DFT results

Task: estimate the HSEsol result for a nanosheet of rhombohedral Nb₂W₂O₁₁ [R-3m] (2 ML).
Answer: theoretical direct band gap 3.730 eV

Q: What does r2SCAN+D3(BJ)-ATM give for the tetragonal ordered RhIn₀.₂Al₀.₈(1 1 0) surface [P4/mmm] (8.4 Å thick layer)?
A: The γ_surf is 2.19 J/m².

Task: estimate the BEEF-vdW result for tetragonal VFe₄Al₃ [P4/mmm].
Answer: mean density of states in a window of roughly ±0.4 eV centred on EF 0.802 states/eV per atom, DOS spin polarization near EF -46.73 % and highest spin moment of any atom 0.742 μB

Q: What does PBEsol give for BaCoSi [P4/nmm]?
A: The mean density of states in a window of roughly ±0.4 eV centred on EF is 0.725 states/eV per atom, the DOS spin polarization near EF is -1.90 % and the highest spin moment of any atom is 0.022 μB.

Q: What does mBEEF give for the neutral point defect Ptᵢ in trigonal HfPt₄Se₁₀ [P-3m1] (supercell size: 45 atoms)?
A: The mean density of states in a window of roughly ±0.4 eV centred on EF is 0.145 states/eV per atom.

Task: estimate the r2SCAN result for Cd substituting for Pd (site 2 of 3) in Mg2Pd3Sn2 [R3m] (1 in 12).
Answer: lattice parameter a 4.557 angstrom, unit-cell edge length c 22.00 angstrom, doped-site bond distance d_avg, averaged over the 11 nearest neighbours 2.973 angstrom and change in cell volume per atom 2.389 %

Q: What does r2SCAN give for Ti9Al3CN2 [P-3m1]?
A: The mean density of states in a window of roughly ±0.4 eV centred on EF is 0.863 states/eV per atom and the ΔE_mix vs. Pm-3m Ti₃AlN and Pm-3m Ti₃AlC is -0.106 meV atom⁻¹.

Q: What does PBEsol give for monoclinic Sr₄BiBr₅ [C2/m]?
A: The formation energy from the elements is -1.94 eV atom⁻¹.